Computed values

Q: What does CCSD(T)//ωB97X-D3(BJ) give for gas-phase SnH(OH)2 fragmentation yielding SnH(OH) and OH (remark: not checked against measurements)?
A: The bond dissociation energy (BDE) at 0 K is 2.37 eV.

Q: What does HSE06-D3(BJ)//r²SCAN+rVV10 give for the reaction O-H* + SiMe2(nBu)(NMe2) → O-SiMe2(nBu)* + HNMe2 (SiMe2(nBu)(NMe2) = butyl(dimethylamino)dimethylsilane) on amorphous Al2O3 film surface with an areal OH density of 7.2/nm² (2.22 nm² surface unit cell) (remark: not checked against measurements; one patch of a glass that a learned potential made; the slab has a lower form)?
A: The reaction energy to the adsorbed products, relative to the separated reactants is -1.71 eV, the ΔE_r for non-interacting reactants going to non-interacting products is -1.29 eV and the E_des of the gaseous product is 0.43 eV.

Task: estimate the transition-state theory on ωB97M-V//r²SCAN+rVV10 result for the reaction O-H* + AlMe2(OiPr) → O-AlMe2* + iPrOH (AlMe2(OiPr) = isopropoxodimethylaluminium) at a full inhibitor layer of (dimethylamino)trimethylsilane (bound by SiMe3(NMe2) + H* → SiC3H9* + C2H7N; 2.8 per nm²) on amorphous SiO2 with 4.1 OH per nm² (1.45 nm² cell, gas at 10 Pa) (remark: not checked against measurements; one patch of a glass that a learned potential made; the slab has a lower form; with estimated vibrations).
Answer: Arrhenius activation energy E_a with the adsorbed state as initial state, T = 250 °C 0.63 eV, log10 of the rate constant from the adsorbed state in s⁻¹ at 250 °C 3.0, lg(k_rev/s⁻¹), T = 250 °C 4.2 and log10 of the reactive sticking probability at 250 °C -8.5

Task: estimate the r2SCAN result for monoclinic (P21/c) HfO2 with Sr on 3.12% of the cation sites and compensating vacancies on 1.56% of the O sites (clamped to the polar phase's (111) plane at +2% biaxial strain, in its own lowest orientation, one quasi-random Hf31SrO63 cell) (remark: not checked against measurements).
Answer: mean static dielectric constant at fixed strain 18.7, strain-clamped static relative permittivity normal to the film, long axis at about 55° and twofold axis at about 55° to the normal, which lies in the obtuse angle 19.9, one third of the trace of the optical dielectric tensor 4.63, ε_min^S (static, smallest principal value) 15.6, median principal value of the static relative permittivity tensor, constant strain 20.1 and greatest principal value of the static relative permittivity tensor at zero strain change 20.5

Task: estimate the r2SCAN result for AlN in the wurtzite structure with 2.08% of its cations and 2.08% of its nitrogen atoms removed to form compensating vacancies (no applied stress, Al47N47 supercell, polarization reversed uniformly by way of the layered hexagonal phase).
Answer: spontaneous polarization P_s (half the switched charge along c) 126.5 μC cm⁻²

Q: What does harmonic transition-state theory on optB88-vdW//rev-vdW-DF2 give for the reaction Ni(CO)* → Ni* + CO* on Si-terminated NiSi2(111) (remark: the same calculation in rev-vdW-DF2 missed its lab check on barriers; no saddle was found on the path)?
A: The log10 of the forward rate constant in s⁻¹ at 200 °C is -0.6, the log10 of the forward rate constant in s⁻¹ at 300 °C is 1.9, the log10 of the forward rate constant in s⁻¹ at 400 °C is 3.6 and the log10 of the reverse rate coefficient in s⁻¹ per surface site at 300 °C, for unit coverages of the reacting species is 12.6.

Task: estimate the optB88-vdW//r²SCAN+rVV10 result for the reaction MoCl5 → MoCl5* (between the inhibitors) at a full inhibitor layer of aniline (bound by aniline → C6H6N* + ½ H2; 4.5 per nm²) on TiN(100) (clean surface) (1.78 nm² surface unit cell) (remark: not checked against measurements; the top may be a constrained point on the way into the layer).
Answer: transition-state level, with the zero of energy at the separated reactants 0.20 eV

Task: estimate the ωB97M(2) with measured sublimation enthalpies result for the reaction Mo(CH2CHCH2)4(g) + NH3(g) → Mo(s) + 11/3 CH3CHCH2(g) + HCN(g) (remark: the same calculation in ωB97M-V missed its lab check).
Answer: Δ_rH(298 K) -0.44 eV

Task: estimate the r2SCAN result for an N dangling bond (backed by two Al and one Ga) near the interface of SiO2 on the polar faces of Al0.25Ga0.75N (0.8 Å into the Al0.25Ga0.75N from interface 2, the N face, (000-1), of Al0.25Ga0.75N against SiO2, total charge 0, reaction: N• + H2 → N-H + H) (remark: one path at one site in one model; not checked against measurements).
Answer: forward activation energy 0.05 eV, reverse barrier 0.55 eV and ΔE_rxn -0.49 eV

Task: estimate the r²SCAN + a Boltzmann size-effect model result for C15 Al2Sc (Fd-3m, cubic) (single-crystalline, (001) top surface, I ∥ [110], specularity parameter p = 0 at all surfaces) (remark: not checked against measurements; its bulk resistivity comes from a calculation that missed its lab check).
Answer: electrical resistivity at T = 295 K for a square cross-section interconnect line with 5 nm width 41.9 μΩ cm, electrical resistivity at T = 295 K for a square cross-section interconnect line with 10 nm width 28.9 μΩ cm and electrical resistivity at T = 295 K for a square cross-section interconnect line with 20 nm width 22.2 μΩ cm

Q: What does RPBE//r²SCAN+rVV10 give for the reaction AsH2* + H* → AsH* + H2(g) (elimination from an adsorbed fragment; the group's H leaves with the other site's H) at two bonded surface atoms (Si-AsH2 and Si-H) on otherwise H-covered Si(110) (1.25 nm² cell) (remark: not checked against measurements; a spin crossing wasn't calculated)?
A: The E_a is 1.94 eV and the overall activation energy (maximum energy increase from any state to any later state, including desorption) is 1.94 eV.

Task: estimate the r2SCAN result for an O atom (bonded to 1 In and 2 Ga; to 2 In and 1 Ga without the defect; 3.49 Å from the defect) at interstitial H (charge -1; as H on metal; nearest metals Ga at 1.5 Å, In at 1.9 Å, In at 3.1 Å, Ga at 3.2 Å and Ga at 3.2 Å) in amorphous indium-gallium oxide (1:1 In:Ga) (remark: such values missed their lab check; a learned potential made the glass; usually not the lowest form at this charge).
Answer: nuclear quadrupole coupling constant C_Q of ¹⁷O 5.18 MHz and electric-field-gradient (EFG) asymmetry η 0.15

Task: estimate the PBEsol result for Sc-doped wurtzite GaN with Sc on 25% of cation sites (0 GPa, one Ga36Sc12N48 quasirandom supercell, spatially uniform +P to −P switching through P6_3/mmc) (remark: not checked against measurements).
Answer: activation barrier for ferroelectric switching 248.3 meV per formula unit and energy difference between the reversed and initial states at fixed dopant positions 1.7 meV per formula unit

Task: estimate the rev-vdW-DF2 result for Ir(211) with adsorbed cyclo-CH2CH2CH2CH2CHCH.
Answer: ZPE change on adsorption -0.03 eV, q_ads (Bader) -0.04 e, work-function difference between the surface with and without the adsorbate, one adsorbate per 1.09 nm² -0.82 eV and highest adsorbate normal-mode frequency (harmonic approximation) 3010 cm-1

Task: estimate the LAK on r²SCAN geometries result for interstitial H (charge 0; with a neutral H atom or a hole on O) in amorphous InGaZnO4 (cooled at 3 K/ps) (remark: not checked against measurements; a learned potential made the glass; such forms are almost never the stable ones; most sites ionize in HSE06).
Answer: σ of the entire EPR pattern (In, Ga and H hfs), avg. of 13 sites 18.6 mT, square root of the second central moment of the full In, Ga and H EPR hyperfine pattern, minimum over 13 sites 15.5 mT, maximum standard deviation of the full EPR spectrum due to In, Ga and H hyperfine coupling among 13 sites 28.7 mT and 1σ spread among 13 sites in the standard deviation of the whole electron spin resonance pattern due to indium, gallium and hydrogen hyperfine splittings 3.6 mT

Task: estimate the rev-vdW-DF2 result for substitutional Rh on one Si site 0.5 Å below the Si-terminated (112) surface of tetragonal MoSi2 (remark: metastable, as a structure with a displaced host atom lies lower).
Answer: height of Rh relative to the top atomic plane of the clean surface -0.12 Å, off-centre displacement of the rhodium atom 0.36 Å, distance between Rh and the closest Si atom 2.34 Å, distance between Rh and the closest Mo atom 2.76 Å, Bader effective charge of Rh -0.79 e and maximum displacement of the host atoms 0.54 Å